Computed values

crystal	symmetry	system	functional	isomer shift (IS) at the Sn site relative to CaSnO3 or SnO2 [mm/s]	quadrupole splitting ΔEQ of Sn [mm/s]	electric field gradient Vzz at Sn [×10²¹ V/m²]	EFG asymmetry parameter η at the Sn site
ScInSn2Cl8	P-1, #2	119Sn nuclear gamma resonance (NGR) spectrum	r2SCAN+rVV10	3.98	1.19	-14.0	0.38